{"compound": "Cu1 Ga1 O2", "space_group": "#107", "system": "at 4 GPa", "method": "r2SCAN+D3(BJ)", "lattice constant a [Å]": 3.817, "lattice constant c [Å]": 6.626, "density [g/cm³]": 5.687, "mean distance to the nearest neighbour [Å]": 1.958, "shortest distance from Cu to its first shell of neighbours [Å]": 1.949, "longest distance from Cu to its first shell of neighbours [Å]": 1.949, "expt.": "Cu1 Ga1 O2 (R-3m) at ambient pressure: density = 6.034 g/cm³ (X-ray)"}
{"compound": "C1 N2 Nb1 Ti2", "space_group": "#164", "system": "-3% biaxial strain in the (0001) plane", "method": "GGA-PBEsol", "energy relative to the unstrained cell [meV/atom]": 30.12, "mean in-plane stress, positive in tension [GPa]": -16.50}
{"compound": "HfZrTiN3", "space_group": "Imm2", "system": "-1.5% uniaxial strain along [100]", "method": "AM05", "density of states within about 0.2 eV of the Fermi level [states/eV per atom]": 0.373}
{"compound": "PbSi3C4", "space_group": "P3m1", "method": "GGA-PBE", "lowest optical phonon at the zone centre (negative if imaginary) [cm⁻¹]": 90.56}
{"compound": "Cr1 In2 O4", "space_group": "#227", "method": "MACE-MPA-0 (machine-learned potential)", "remark": "not the ground state", "volume [Å³ per atom]": 13.7}
{"compound": "Al1 La1 O6 Y2", "space_group": "#31", "system": "on the lattice of LaLu2AlO6", "method": "HSE06", "theoretical smallest direct gap [eV]": 5.609}
{"compound": "O6 Pb2 Ti1 Zr1", "space_group": "#87", "system": "+1.6% biaxial strain in the (001) plane", "method": "PET-OMat-S (machine-learned potential)", "volume [Å³ per atom]": 13.7}
{"compound": "TiMoCN", "space_group": "R3m", "method": "SevenNet-0 (machine-learned potential)", "volume [Å³ per atom]": 10.0}
{"compound": "B3 ZnO", "system": "+1.8% shear strain between [001] and [110]", "method": "GGA-PBEsol", "hole mass (harmonic mean over directions) [m_e]": 0.335, "energy relative to the unstrained cell [meV/atom]": 0.778, "shear stress [GPa]": 1.153, "expt.": "unstrained ZnO (P63mc): hole mass = 0.59 m_e (overall value)"}
{"compound": "As1 Ga2 N1", "space_group": "#156", "system": "+4.5% shear strain between [11-20] and [1-100]", "method": "GGA-PBE", "mean distance to the nearest neighbour [Å]": 2.133, "shortest distance from Ga to its first shell of neighbours [Å]": 1.964, "longest distance from Ga to its first shell of neighbours [Å]": 2.450}
{"compound": "Zn5SeTe4", "space_group": "R3m", "method": "LDA", "hole mass (harmonic mean over directions) [m_e]": 0.200}
{"compound": "Hf1 O3 Sr1", "space_group": "#74", "method": "SevenNet-0 (machine-learned potential)", "volume [Å³ per atom]": 13.9}
{"compound": "ordered Sn₁.₅Ge₁.₅N₄", "space_group": "#6", "method": "LDA", "remark": "doubtful", "hole mass (harmonic mean over directions) [m_e]": 2.777}
{"compound": "Cu2 Se4 Sn1 Zn1", "space_group": "#121", "system": "-0.8% biaxial strain in the (001) plane", "method": "GGA-PBEsol", "energy relative to the unstrained cell [meV/atom]": 0.710, "mean in-plane stress, positive in tension [GPa]": -0.582}
{"compound": "cubic perovskite SrNbO₃", "space_group": "#221", "system": "-3% uniaxial strain along [001], other dimensions held", "method": "GGA-PBEsol", "theoretical band gap [eV]": 0.00}
{"compound": "C1 N2 Ta2 W1", "space_group": "#6", "system": "+1.2% biaxial strain in the (010) plane", "method": "GGA-PBE", "theoretical band gap [eV]": 0.00}
{"compound": "LiNbO3-type ZnSnO₃", "method": "TPSS", "mean electron mass [electron masses]": 0.19}
{"compound": "TiCo6Ge3Si3", "space_group": "P3m1", "system": "-1% biaxial strain in the (0001) plane", "method": "GGA-PBE", "net moment [μB per atom]": 0.04}
{"compound": "phase III KNO₃", "method": "GW (G0W0 from PBE)", "theoretical band gap [eV]": 7.33}
{"compound": "rocksalt CdSe", "method": "PET-OMat-S (machine-learned potential)", "remark": "doubtful: it includes the strain energy of another functional's geometry", "energy of formation [eV per atom]": -0.48, "expt.": "CdSe (α, P63mc): formation enthalpy = -146.2 kJ/mol (298.15 K, vapour pressure)"}
{"compound": "Ba2 O6 Sn1 Ti1", "space_group": "#123", "system": "+3% uniaxial strain along [001]", "method": "PET-MAD-S 1.6 (machine-learned potential)", "volume [Å³ per atom]": 13.6}
{"compound": "ScAl4GaN6", "space_group": "P3m1", "method": "PET-OMAD-S (machine-learned potential)", "remark": "without LO-TO splitting", "top optical phonon [cm⁻¹]": 810}
{"compound": "Bi1 I2 S2 Sb1", "space_group": "#31", "system": "+1.5% uniaxial strain along [100]", "method": "PBE+D3(BJ)", "remark": "without LO-TO splitting", "top optical phonon [cm⁻¹]": 310}
{"compound": "Ge1 Mg1 Sb2 Zn1", "space_group": "#187", "system": "at 1 GPa", "method": "LAK", "density of states within about 0.2 eV of the Fermi level [states/eV per atom]": 0.335}